First-principles data

compound & case & functional & remark & defect level (+2/+1) above E$_V$ of 4H-SiC [eV] & defect level (+1/0) above E$_V$ of 4H-SiC [eV] \\
\hline
O-on-C substitutional center near the interface of SiO$_2$ with the polar basal planes of 4H-SiC & 4.2 Å into the 4H-SiC from interface 1, the Si face, (0001), of 4H-SiC against SiO2 & TASK & one site in one model; the same calculation in HSE06 missed its lab check & 1.71 & 2.16 \\